Computed values

RbK2CeBr6 in P2_1/c by r2SCAN+U -> E_hull 30 meV/atom, density 3.33 g/cm³
NaCaAlSi2O7 in Cmm2 by DFT-r2SCAN -> V/N 12.2 Å³/atom